Simulation summary

| compound | system | theory | remark | result |
|---|---|---|---|---|
| aqueous Cd–Se oxidation reaction between Br2 and the Cd(OH)(H2O)2–SeH molecular cluster model of CdSe | 3 additional explicit water molecules, 1 M etchant, stepwise oxidation | LC-ωPBE-D3(BJ)/SMD//B3LYP-D4 | this method missed its lab check; the vibrations don't confirm a saddle; includes the metal's uptake of water; the metal may hold too few waters | Gibbs energy of the fifth transition state relative to the separated reactants (Cd-Se breaks, 25 °C) -100.8 kJ/mol |
| the aqueous cleavage of the Si-O bond of SiF3-OSiH3 (a cluster model of SiO2) by OH⁻ | 6 further explicit waters, etchant at 1 mol/L, associative path | r²SCAN-D4/SMD//B3LYP-D4 | this method missed its lab check | Gibbs energy of the fifth transition state relative to the separated reactants (Si-O breaks, 25 °C) -31.8 kJ/mol; Gibbs energy of the product complex relative to the separated reactants (25 °C) -63.1 kJ/mol |